At the r²SCAN level, NbTa2O6 [P-3m1] (remark: doubtful: it includes the strain energy of another functional's geometry) shows an E_f of -2.56 eV per atom.